transition-state theory on rev-vdW-DF2//r2SCAN+rVV10 predicts that MoO2Cl2 adsorbed on a full inhibitor layer of hexanethiol (bound by HexSH → C6H13S* + ½ H2; 5.9 per nm²), less one molecule per cell, on clean Mo(110) surface (simulation cell cross-section 1.54 nm²) (remark: not checked against measurements; it binds more strongly between the inhibitors; the adsorbed precursor is ionized, so this holds only at about one per cell; the reference layer relaxed to a lower form; with estimated vibrations) has an Arrhenius E$_{des}$ for intact molecular desorption at 400 °C of 0.57 eV, a lg(k$_{des}$/s⁻¹), molecular desorption, T = 250 °C of 11.0, a lg(k$_{des}$/s⁻¹), molecular desorption, T = 400 °C of 12.2 and a lg(k$_{des}$/s⁻¹), molecular desorption, T = 550 °C of 13.0.

r2SCAN+rVV10 predicts that the reaction Ru(acac)3 → C15H20O6Ru* + H* (by C-H scission; Ru(acac)3 = tris(acetylacetonato)ruthenium) on clean Cu(111) surface (simulation cell cross-section 1.48 nm²) has a d$_{TS}$(C–H) of the bond cleaved in the reaction of 1.59 Å and a TS imaginary frequency (lower bound) of 1043 cm⁻¹.

r2SCAN+rVV10 predicts that the reaction Ru(tmm)(CO)3 → Ru(tmm)(CO)2* + CO* (Ru(tmm)(CO)3 = tricarbonyl(trimethylenemethane)ruthenium) at a full inhibitor layer of (tert-butyl)(dimethylamino)dimethylsilane (bound by SiMe2(tBu)(NMe2) → SiC8H20N* + ½ H2; 1.9 per nm²), less one molecule per cell, on clean Ru(0001) surface (simulation cell cross-section 1.57 nm²) (remark: not checked against measurements; an unconfirmed saddle) has a transition-state energy relative to the separated reactants of -3.72 eV and a shift of the transition-state energy by the inhibitor, inhibited less uninhibited surface, each at its best site of 0.21 eV.

transition-state theory on ωB97M-V//r2SCAN+rVV10 predicts that (1-ethyl-1,4-cyclohexadiene)(ethylbenzene)ruthenium adsorbed on a-Si$_{2}$N$_{2}$O with mixed termination (1.7 NH$_{2}$ + 3.4 OH + 3.4 NH per nm²) (1.18 nm² periodic slab, gas held at 10 Pa) (remark: not checked against measurements; one patch of a glass that a learned potential made; the slab has a lower form) has a log₁₀ of the equilibrium fractional surface coverage of the undissociated molecule at 250 °C, reactions excluded of -4.4.

optB88-vdW//r2SCAN+rVV10 gives the reaction O-H* + Ru(acac)2(CO)2 → O-Ru(acac)(CO)2* + Hacac (Ru(acac)2(CO)2 = bis(acetylacetonato)dicarbonylruthenium) at a full inhibitor layer of acetic acid (bound by AcOH + OH* → C2H3O2* + H2O; 0.7 per nm²) on methylated a-SiO$_{2}$ (SiOCH model) with 2.8 Si-CH$_{3}$ and 1.4 OH per nm² (simulation cell cross-section 1.45 nm²) (remark: not checked against measurements; one patch of a glass that a learned potential made; the slab may have a lower form) a reaction energy before product desorption, relative to the separated reactants of 0.24 eV and a ΔE, separated reactants → separated products of 1.32 eV.

rev-vdW-DF2//r2SCAN+rVV10 gives the reaction O-H* + SiMe2(C2H4CF3)(NMe2) → O-SiMe2(C2H4CF3)* + HNMe2 (SiMe2(C2H4CF3)(NMe2) = (dimethylamino)dimethyl(3,3,3-trifluoropropyl)silane) on amorphous HfO$_{2}$ film surface with an areal OH density of 6.7/nm² (simulation cell cross-section 1.19 nm²) (remark: r2SCAN+rVV10 missed its lab check on barriers; a higher saddle may lie on the way; one patch of a glass that a learned potential made) a reaction barrier from the adsorbed state of 0.79 eV and a transition-state energy relative to the separated reactants of -0.25 eV.

transition-state theory on r2SCAN+rVV10 gives the reaction O-H* + MoCl5 → O-MoCl4* + HCl at a full inhibitor layer of bis(dimethylamino)dimethylsilane (bound by SiMe2(NMe2)2 + H* → SiC4H12N* + C2H7N; 2.0 per nm²) on β-Si3N4(0001) with 6.0 OH and 6.0 NH per nm² (1.50 nm² cell, gas at 10 Pa) (remark: not checked against measurements; the slab has a lower form; with estimated vibrations) a lg(r$_{net}$ / s⁻¹) per site, competing pathways excluded, T = 250 °C of -16.2, a lg(r$_{net}$ / s⁻¹) per site, competing pathways excluded, T = 400 °C of -12.8 and a lg(r$_{net}$ / s⁻¹) per site, competing pathways excluded, T = 550 °C of -10.5.

r2SCAN+rVV10 predicts that the reaction MoCl5 → MoCl4* + Cl* at a full inhibitor layer of (dimethylamino)trimethylsilane (bound by SiMe3(NMe2) → SiC5H14N* + H*; 2.7 per nm²) on clean CoSi$_{2}$(111) terminated by a Si-Co-Si trilayer (simulation cell cross-section 1.10 nm²) (remark: not checked against measurements; includes a rearrangement of the surface; other bonds change too; the inhibitors move aside, over an unknown barrier; the top may be a constrained point on the way into the layer) has a transition-state energy relative to the separated reactants of -1.32 eV and a shift of the transition-state energy by the inhibitor, inhibited less uninhibited surface, each at its best site of 1.94 eV.

rev-vdW-DF2//r2SCAN+rVV10 gives the reaction [C4H10O3P]H* + MoF6 → [C4H10O3P]MoF5* + HF at a full inhibitor layer of butylphosphonic acid (bound by BuPO3H2 → PC4H10O3* + ½ H2; 5.4 per nm²) on clean W(110) surface (simulation cell cross-section 1.48 nm²) (remark: not checked against measurements; an unconfirmed saddle; its electronic state is in doubt) a transition-state energy relative to the separated reactants of -0.43 eV.

rev-vdW-DF2//r2SCAN+rVV10 gives the reaction Ru(EtCp)(NC4H4) → C11H12NRu* + H* (by C-H scission, on the surface's metal atoms; Ru(EtCp)(NC4H4) = (ethylcyclopentadienyl)(pyrrolyl)ruthenium) on clean TiN(100) (simulation cell cross-section 1.16 nm²) (remark: r2SCAN+rVV10 missed its lab check on barriers; a lower, reacted state exists; a structure isn't fully relaxed) a reaction barrier from the adsorbed state of 1.14 eV.

transition-state theory on rev-vdW-DF2//r2SCAN+rVV10 predicts that the reaction Si-H* + HfCp(NMe2)3 → Si-Hf(C5H5)(NMe2)2* + HNMe2 (HfCp(NMe2)3 = (cyclopentadienyl)tris(dimethylamido)hafnium) on H–Si(110) (every top-layer Si singly H-terminated) (1.25 nm² periodic slab, gas held at 10 Pa) (remark: this method missed its lab check on sticking probabilities; a higher saddle may lie on the way) has an Arrhenius activation energy at 250 °C, relative to the adsorbed state of 0.65 eV, a base-10 logarithm of the unimolecular rate constant from the adsorbed state in s⁻¹ at 250 °C of 6.2 and a log10 of the reaction probability at 250 °C of -8.2.

transition-state theory on optB88-vdW//r2SCAN+rVV10 predicts that the reaction Si-H* + SiCl4 → Si-Cl* + SiHCl3 on (2×1)-reconstructed Si$_{0.5}$Ge$_{0.5}$(100) with each dimer atom capped by one H (1.22 nm² periodic slab, gas held at 10 Pa) (remark: r2SCAN+rVV10 missed its lab check on sticking probabilities; one random arrangement of the alloy; with estimated vibrations) has a lg(r$_{net}$ / s⁻¹) per site, competing pathways excluded, T = 150 °C of -13.3, a lg(r$_{net}$ / s⁻¹) per site, competing pathways excluded, T = 250 °C of -10.7, a lg(r$_{net}$ / s⁻¹) per site, competing pathways excluded, T = 350 °C of -8.9 and a lg(r$_{net}$ / s⁻¹) per site, competing pathways excluded, T = 450 °C of -7.6.